Within DFT-PBEsol, tetragonal ScFeC₂(100) surface (space group P4/nmm, tetragonal) (film thickness 8.3 Å) is found to have a work function φ of 4.0 eV.
Within optB88-vdW, a (110)-oriented slab of BaZn (~11 Å thick, outermost Ba replaced by Zr) is found to have a density of states within about 0.2 eV of the Fermi energy of 1.219 states/eV per atom.